| formula | symmetry | case | lab value | theory | remark | WF [eV] |
|---|---|---|---|---|---|---|
| Au2CdHfSn2 | R3m | (11-20) surface, 9.2 Å film | - | PBE | - | 4.36 |
| (1 1 0)-oriented anatase iridium(IV) oxide surface | - | 8.2 Å film | - | LDA | - | 6.50 |
| LaMnAs | - | (100) film, about 8 Å thick (on the ordered crystal's own axes), with Y for the outermost La | - | PBEsol | - | 3.29 |
| (11-20)-oriented NiAs-type chromium monoantimonide surface | - | 6.0 Å film | - | LDA | - | 4.59 |
| (0 1 0)-oriented orthorhombic tungsten diphosphide surface | - | 16.7 Å film | - | r2SCAN | - | 4.96 |
| (1 1 0)-oriented W2MoGe2Si4 surface | Imm2 | 9.3 Å film | - | PBE | - | 4.61 |
| (0 0 1)-oriented TiAl2 surface | I4_1/amd | 6.0 Å film | - | PBE | - | 4.04 |
| (1 1 0)-oriented Ti2CN surface | P4/mmm | 6.4 Å film | - | r2SCAN | - | 3.43 |
| (0 1 0)-oriented TiNiGe surface | Pnma | 5.6 Å film | - | PBE | - | 4.26 |
| (0 1 0)-oriented Ta3Mo2 surface | Fmmm | 6.9 Å film | - | BLYP | - | 3.98 |
| LaPt2GeSi | - | (010) film, about 11 Å thick ({100} on the underlying tetragonal axes), with Sc for the outermost La | - | BLYP | - | 3.99 |
| (1 0 0)-oriented ZrTaIr2Si2 surface | Pmn2_1 | 3.9 Å film | - | PBEsol | - | 4.18 |
| (0 1 0)-oriented PdNiSi2 surface | P2_1/m | 5.1 Å film | - | LDA | - | 4.80 |
| zinc-blende FeN | F-43m | (110) surface, 4.4 Å film | - | RPBE | doubtful | 4.16 |
| SnSTe | P3m1 | sheet, 3 layers | - | PBE+D3(BJ) | doubtful | 4.78 |
| Ta2PdSe6 | - | Cl_Se defect (site 3 of 3) in a sheet, 8.33% Cl | - | PBEsol | doubtful | 4.80 |
| (11-20)-oriented RuCoCu2 surface | P3m1 | 7.7 Å film | - | PBEsol | - | 4.53 |
| (1 0 0)-oriented HfTiGe2Si2 surface | C2 | 8.7 Å film | - | revPBE | - | 3.97 |
| MoN | P63/mmc | (10-10) surface, 12.4 Å film | MoN (phase not stated): work function = 5.33 eV (capacitor top electrode material) | PBEsol | - | 4.66 |
| TiTaSi4 | F222 | (110) surface, 4.1 Å film | - | AM05 | - | 3.88 |
| (0 0 1)-oriented Pd3Ni surface | C2/c | 6.6 Å film | - | PBEsol | - | 5.24 |
| (11-20)-oriented ScGa3C3 surface | P-6m2 | 3.4 Å film | - | r2SCAN | - | 3.87 |
| 1T-titanium(IV) selenide | - | sheet, 4 layers | - | SCAN | - | 5.49 |
| 4Hb-tantalum(IV) selenide | P6_3/mmc | sheet, 4 layers | - | LDA | doubtful | 5.77 |